First-principles data

When intermetallic Ca$_{2}$NiHg (space group Cmcm) is calculated with r2SCAN, the mass per unit volume is 5.58 g/cm^3, the E$_{coh}$ is 2.61 eV atom⁻¹ and the DOS at E$_{F}$ is 0.693 per eV per atom.